## La3Pt3P2 [Cmcm], (110) surface, 7.8 Å film
DFT-PBEsol results
N(E) within ~0.2 eV of E_F: 0.642 states/eV per atom

## Y3Te2Se [I4/mmm], (110) surface, 5.9 Å film
DFT-PBEsol results
N(E) within ~0.2 eV of E_F: 0.453 states/eV per atom

## SrCaAg [I4mm], (100) surface, 7.6 Å film
DFT-PBEsol results
remark: doubtful: the cells may differ in a second way, such as a distortion that only some of them made, so their differences needn't come from the stated change
N(E) within ~0.2 eV of E_F: 0.795 states/eV per atom

## CuClI [P-1], (100) surface, film 12.0 angstroms in thickness
hybrid DFT (HSE06) results
remark: doubtful: the run may have ended in a false, metastable or unconverged electronic or spin state
N(E) within ~0.2 eV of E_F: 0.702 states/eV per atom